At the PBE level, Pt2LaZn (space group #123) (remark: without LO-TO splitting) shows a highest Γ-point phonon frequency of 162 cm⁻¹.
According to PET-OMat-S (machine-learned potential), NiGa4 (space group #139) (remark: without LO-TO splitting) has a highest Γ-point phonon frequency of 228 cm⁻¹.